OH-terminated amorphous SiO2 (4.1 OH nm⁻²), MoO2Cl2 adsorbed on a full inhibitor layer of ethanol (bound by EtOH + OH* → C2H5O* + H2O; 3.4 per nm²), 1.45 nm² cell, gas at 10 Pa by transition-state theory on HSE06-D3(BJ)//r²SCAN+rVV10 (remark: not checked against measurements; one patch of a glass that a learned potential made; the slab has a lower form; with estimated vibrations) -> log10 of the equilibrium fractional coverage by the intact molecule, ignoring reactions (400 °C) -8.1
4H-SiC in #186, vacancy-fluorine pair (V_Si–F_i), 4H polytype, charge -1, spin 1, on the hexagonal site of Si, about Cs symmetry, nucleus: Si with 4 C at 1.81 to 1.90 Å, 1.81 Å from the atom with the most spin, mean of 2 alike by DD-PBE0 on HSE06 geometries -> net spin on the atom (in its Voronoi cell) 0.006 electrons
gaseous ZrCl3(OAc)⁺, doublet, cation of: (acetato)trichlorozirconium by ωB97X-D3(BJ) -> largest Cl-Zr-O angle 134 degrees, O-Zr-O angle 63 degrees
AlBr2Cl(ads) on Al3Ti(110) with Al termination by RPBE//rev-vdW-DF2 (remark: the same calculation in rev-vdW-DF2 missed its lab check on binding energies) -> harmonic free energy of adsorption at 10 Pa (200 °C) 0.07 eV, harmonic free energy of adsorption at 10 Pa (300 °C) 0.34 eV, harmonic free energy of adsorption at 10 Pa (400 °C) 0.60 eV
NH2/NH-terminated amorphous Si3N4 (4.3 NH2/nm², 4.3 NH/nm²), tetrakis(dimethylamido)zirconium adsorbed, 1.16 nm² cell by r²SCAN+rVV10 (remark: not checked against measurements; one patch of a glass that a learned potential made; the slab has a lower form) -> molecular adsorption energy (negative if bound) -1.21 eV
gas-phase dissociative ionization e⁻ + Hthd → (CH3)3CCCHC(O)C(CH3)3⁺ + OH + 2 e⁻, parent molecule: 2,2,6,6-tetramethyl-3,5-heptanedione (enol) by ωB97M-V//ωB97X-D3(BJ) -> thermochemical threshold energy at 0 K 12.03 eV
NiZr4P in #124, r2SCAN structure by r²SCAN + spin-orbit coupling + Boltzmann transport with a constant relaxation time (remark: the same calculation in r2SCAN missed its lab check on Hall coefficients for a constant mean free path) -> ordinary weak-field Hall coefficient at 295 K (negative if electron-like) (field along a) 2.92 ×10⁻¹⁰ m³/C, ordinary weak-field Hall coefficient at 295 K (negative if electron-like) (field along c) -3.60 ×10⁻¹⁰ m³/C, ordinary weak-field Hall coefficient at 295 K (negative if electron-like) (averaged over directions) 0.743 ×10⁻¹⁰ m³/C
HfO2 in the monoclinic P21/c phase with cation-site fractions of 12.5% Gd and 6.25% Ce and a compensating O-site vacancy fraction of 3.12%, stress-free, one quasi-random Hf26Gd4Ce2O62 cell by hybrid DFT (HSE06) (remark: not checked against measurements; 4f levels left out) -> calculated band gap (counting any defect levels) 3.92 eV